r2SCAN meta-GGA run on Ti5PtZn2 (I4/mmm) finished: field gradient Vzz (Pt) = -7.21 ×10²¹ V/m², field gradient's asymmetry (Pt) = 0.00
r2SCAN meta-GGA run on BaLaPt₈B₂ (#191) finished: field gradient Vzz (B) = -0.23 ×10²¹ V/m², quadrupole coupling size (B) = 0.230 MHz, highest NQR line (B) = 0.115 MHz
r2SCAN+rVV10 run on AuSbS₃ (#14) finished: field gradient Vzz (Au) = 12.8 ×10²¹ V/m², field gradient's asymmetry (Au) = 0.59, quadrupole coupling size (Au) = 169 MHz, highest NQR line (Au) = 89.1 MHz
r2SCAN+U run on NiIrO₄ (#13) finished: field gradient Vzz (Ir) = 4.84 ×10²¹ V/m², field gradient's asymmetry (Ir) = 0.72
r2SCAN meta-GGA run on Y₃MgRhPt₂Zn₂ (#38) finished: field gradient Vzz (Pt) = 21.2 ×10²¹ V/m², field gradient's asymmetry (Pt) = 0.54
r2SCAN meta-GGA run on 2H-AuAlO₂ (#194) finished: field gradient Vzz (Au) = -12.7 ×10²¹ V/m², field gradient's asymmetry (Au) = 0.00, quadrupole coupling size (Au) = 169 MHz, highest NQR line (Au) = 84.3 MHz
r2SCAN meta-GGA run on Ca5Au (Pnma) finished: field gradient Vzz (Au) = -15.3 ×10²¹ V/m², field gradient's asymmetry (Au) = 0.56, quadrupole coupling size (Au) = 203 MHz, highest NQR line (Au) = 107 MHz
r2SCAN meta-GGA run on Hf2VPt (P4/mmm) finished: field gradient Vzz (Pt) = -31.2 ×10²¹ V/m², field gradient's asymmetry (Pt) = 0.00
r2SCAN meta-GGA run on La₄Au (#139) finished: field gradient Vzz (Au) = -13.2 ×10²¹ V/m², field gradient's asymmetry (Au) = 0.00, quadrupole coupling size (Au) = 175 MHz, highest NQR line (Au) = 87.4 MHz
r2SCAN+rVV10 run on HgNbI₆ (#12) finished: field gradient Vzz (Hg) = 31.9 ×10²¹ V/m², field gradient's asymmetry (Hg) = 0.02, quadrupole coupling size (Hg) = 298 MHz, highest NQR line (Hg) = 149 MHz
r2SCAN+rVV10 run on CsAuTe (#51) finished: field gradient Vzz (Au) = -44.7 ×10²¹ V/m², field gradient's asymmetry (Au) = 0.31
r2SCAN meta-GGA run on Ag₄AuGa₄ (#139) finished: field gradient Vzz (Au) = -6.07 ×10²¹ V/m², field gradient's asymmetry (Au) = 0.00, quadrupole coupling size (Au) = 80.2 MHz, highest NQR line (Au) = 40.1 MHz
r2SCAN meta-GGA run on La₆RuAu₂O (#14) finished: field gradient Vzz (Au) = -15.5 ×10²¹ V/m², field gradient's asymmetry (Au) = 0.74
r2SCAN meta-GGA run on AcAu₃Si (#107) finished: field gradient Vzz (Si) = 0.57 ×10²¹ V/m²
r2SCAN meta-GGA run on Li₂Mg₂IrAuIn₂ (#115) finished: field gradient Vzz (Ir) = -0.53 ×10²¹ V/m², field gradient's asymmetry (Ir) = 0.00
r2SCAN meta-GGA run on Ni₅Pt₂GaSi₂ (#127) finished: field gradient Vzz (Pt) = -7.35 ×10²¹ V/m², field gradient's asymmetry (Pt) = 0.74